According to RPA@r2SCAN, Ag3Zn2Al intermetallic in Cmmm has an E_f of -0.06 eV/atom.
According to r²SCAN, MgAlAsO in Pca2_1 has an E_f of -1.63 eV/atom.
According to LDA, NiAu4Ag in P4/mmm has an E_f of 0.00 eV/atom.
According to RPA@r2SCAN, Mg2In3GaO8 in R-3m has an E_f of -2.21 eV/atom.
At the r2SCAN+rVV10 level, Ta2W2Ti intermetallic in I4mm shows an E_f of 0.00 eV/atom.
At the PET-OMat-S (machine-learned potential) level, Cd3Mg3S2Se4 in P3m1 shows an E_f of -0.96 eV/atom.
According to SevenNet-l3i5 (machine-learned potential), Sc4Cu3 intermetallic in R-3m has an E_f of -0.20 eV/atom.
At the PET-OMat-S (machine-learned potential) level, Ca2Os2Ge2C in C2/m shows an E_f of -0.41 eV/atom.
At the PET-OMat-S (machine-learned potential) level, Ta2AuMg intermetallic in P4/mmm shows an E_f of 0.18 eV/atom.
At the r²SCAN level, WMoRhCu in Pmmm shows an E_f of 0.12 eV/atom.
At the vdW-DF2 level, MgBiSbF12 in P1 shows an E_f of -2.49 eV/atom.
At the PBEsol level, Ba4Se3Te in Pmmm shows an E_f of -1.99 eV/atom.
At the PBEsol level, Zr2N2Se in P-3m1 shows an E_f of -1.73 eV/atom.
At the PBEsol level, nickel diphosphide (NiP2) in Pnnm shows an E_f of -0.49 eV/atom. In the lab, NiP2 (C2/c) shows a formation enthalpy of -30.9 kcal/mol (298 K).
According to TM, KGaSnS4 in I-4 has an E_f of -0.82 eV/atom.
According to RPA@r2SCAN, Al2ZnGeN4 in I-4 has an E_f of -0.95 eV/atom.
At the r²SCAN level, CdAg2VS4 in I-4 shows an E_f of -0.62 eV/atom.
At the PBEsol level, Sn5Se3Te2 in C2/m shows an E_f of -0.38 eV/atom.
At the r²SCAN level, MgZn2Ir intermetallic in Fm-3m shows an E_f of -0.30 eV/atom.
According to MACE-MPA-0 (machine-learned potential), SrCaAuP (strontium calcium gold phosphide) in F-43m has an E_f of -0.89 eV/atom.
At the SevenNet-0 (machine-learned potential) level, CsAgBr2 (cesium silver bromide) in P4/nmm shows an E_f of -1.19 eV/atom.
At the HSE06 level, Pd7Li intermetallic in Fm-3m shows an E_f of -0.20 eV/atom.
According to MS2, GaAlAs2 (gallium aluminum arsenide) in P2_1/m (remark: doubtful: it includes the strain energy of another functional's geometry) has an E_f of -0.28 eV/atom.
At the r2SCAN+rVV10 level, Ge2SSe2Te in P3m1 shows an E_f of -0.12 eV/atom.
According to PBEsol, CoGa2Se4 in I-42m has an E_f of -0.38 eV/atom.
At the LDA level, cadmium oxide (CdO) in F-43m (remark: doubtful: it includes the strain energy of another functional's geometry) shows an E_f of -1.14 eV/atom. Measurements on CdO (monteponite, Fm-3m) find a formation enthalpy of -61.7 kcal/mol (298 K).
According to PBEsol+D3(BJ), BaCaZnS3 (barium calcium zinc sulfide) in Cmcm (remark: doubtful: it includes the strain energy of another functional's geometry) has an E_f of -1.83 eV/atom.
At the PBEsol level, Al7P2Bi3Sb2 in R3m shows an E_f of -0.07 eV/atom.
According to PET-MAD-S 1.6 (machine-learned potential), Sc5C3N in P6_3mc has an E_f of -0.85 eV/atom.
According to LDA, Li2BaAsP in I4mm has an E_f of -0.96 eV/atom.
According to r²SCAN, HfPdIn2 in P4/mmm has an E_f of -0.43 eV/atom.
At the r²SCAN level, SrCaNi2Zn intermetallic in Imm2 shows an E_f of -0.12 eV/atom.